Calculated properties

Within PET-MAD, the (10-11) face of NaTc$_{3}$Rh$_{3}$P$_{4}$ (P-6m2, no. 187) is found to have an energy of the N$_{2}$ dissociation transition state, optimised and evaluated with a machine-learned interatomic potential of 0.19 eV, a MLIP molecular adsorption energy of N$_{2}$ (MLIP-relaxed structures) of -1.18 eV and an E$_{ads}$(dissociated N$_{2}$, adjacent fragments, MLIP//MLIP) of -1.56 eV.